DFT results

Within rev-vdW-DF2 on r2SCAN+rVV10 geometries, one Si atom on freestanding graphene with a di-vacancy (remark: r2SCAN+rVV10 missed the one such barrier measured; partly strain, at r2SCAN+rVV10's lattice constant) is found to have a transition-state energy for passing through, relative to an adatom on the pristine sheet of -1.87 eV.
Within r2SCAN+rVV10, a single Mn adatom on free-standing monolayer h-BN with one B monovacancy under 2% biaxial tensile strain (remark: this method missed its lab check) is found to have an energy relative to an adatom on the pristine sheet at its deepest site of -8.01 eV and an energy relative to an adatom on the pristine sheet at the transition state for passing through of -7.54 eV.
Within HSE06-D3(BJ) on r2SCAN+rVV10 geometries, a free-standing graphene sheet with one Br atom on it and a V6 pore (one missing hexagon) whose 6 edge atoms are replaced by N (remark: barely checked against measurements) is found to have a deepest-site energy referenced to an adatom on the defect-free sheet of 0.15 eV.